First-principles data

crystal, case, functional, "closest C···Mo contact, C of the molecule to Mo of the surface [Å]", "closest Al···Mo contact, Al of the molecule to Mo of the surface [Å]", h(Al) of the precursor above the uppermost heavy atom of the unperturbed layer [Å]
clean Mo(110) surface, "triethylaluminium adsorbed on a full inhibitor layer of (dimethylamino)trimethylsilane (bound by SiMe3(NMe2) → SiC5H14N* + ½ H2; 2.0 per nm²), less one molecule per cell,, A = 1.54 nm² per cell", r2SCAN+rVV10, 2.65, 2.75, -2.6